Calculated properties

Within r2SCAN+rVV10, MoSi6PSe8S8 (P1) (remark: the magnetic order is undecided) is found to have a highest magnetic moment on any atom of 0.66 μ_B, a magnetization of 0.02 T and an energy of the lowest non-ferromagnetic order relative to the ferromagnetic state of 0.0 meV per magnetic atom. CaV3O6 (C2/m) was studied in DFT-r2SCAN, where its highest magnetic moment on any atom equals 1.23 μ_B, its magnetization equals 0.00 T and its energy of the lowest non-ferromagnetic order relative to the ferromagnetic state equals -7 meV per magnetic atom. Within DFT-r2SCAN, TaNi (Pmma) (remark: the magnetic order is undecided) is found to have a highest magnetic moment on any atom of 0.19 μ_B, a magnetization of 0.16 T, a magnitude of the spin polarization at the Fermi level of 2 % and an energy of the lowest non-ferromagnetic order relative to the ferromagnetic state of 0.0 meV per magnetic atom. Within r2SCAN+U, LiY7Ni7TiF40 (P1) (remark: the magnetic order is undecided) is found to have a highest magnetic moment on any atom of 1.75 μ_B, a magnetization of 0.03 T and an energy of the lowest non-ferromagnetic order relative to the ferromagnetic state of -8 meV per magnetic atom. Within r2SCAN+U+rVV10, PbNi2Re2TeO14 (P3) is found to have a highest magnetic moment on any atom of 1.73 μ_B, a magnetization of 0.00 T and an energy of the lowest non-ferromagnetic order relative to the ferromagnetic state of -2.3 meV per magnetic atom. Within r2SCAN+U, LiLa2FeO6 (R-3) is found to have a highest magnetic moment on any atom of 2.65 μ_B, a magnetization of 0.00 T and an energy of the lowest non-ferromagnetic order relative to the ferromagnetic state of -9 meV per magnetic atom. LaNiO2(O2) (P-1) was studied in r2SCAN+U, where its highest magnetic moment on any atom equals 1.02 μ_B, its magnetization equals 0.00 T and its energy of the lowest non-ferromagnetic order relative to the ferromagnetic state equals -2.4 meV per magnetic atom. Within DFT-r2SCAN, Co15Ni2Sn (Cmcm) (remark: the magnetic order is undecided) is found to have a highest magnetic moment on any atom of 2.02 μ_B, a magnetization of 1.57 T, a magnitude of the spin polarization at the Fermi level of 57 % and an energy of the lowest non-ferromagnetic order relative to the ferromagnetic state of 0.0 meV per magnetic atom. Within DFT-r2SCAN, Ni6RuZn (I41/amd) is found to have a highest magnetic moment on any atom of 1.26 μ_B, a magnetization of 0.65 T, a magnitude of the spin polarization at the Fermi level of 52 % and an energy of the lowest non-ferromagnetic order relative to the ferromagnetic state of 11 meV per magnetic atom. Within DFT-r2SCAN, Mn5RuN2 (Cmmm) (remark: the magnetic order is undecided) is found to have a highest magnetic moment on any atom of 3.34 μ_B, a magnetization of 0.46 T, a magnitude of the spin polarization at the Fermi level of 24 % and an energy of the lowest non-ferromagnetic order relative to the ferromagnetic state of -222 meV per magnetic atom. CoRuAs2 (Pmn21) was studied in DFT-r2SCAN (remark: the magnetic order is undecided), where its highest magnetic moment on any atom equals 0.52 μ_B, its magnetization equals 0.00 T, its magnitude of the spin polarization at the Fermi level equals 0.00 % and its energy of the lowest non-ferromagnetic order relative to the ferromagnetic state equals -1 meV per magnetic atom. Within DFT-r2SCAN, MnFe4Al (Pmma) is found to have a highest magnetic moment on any atom of 3.22 μ_B, a magnetization of 0.00 T, a magnitude of the spin polarization at the Fermi level of 0.00 % and an energy of the lowest non-ferromagnetic order relative to the ferromagnetic state of -30 meV per magnetic atom.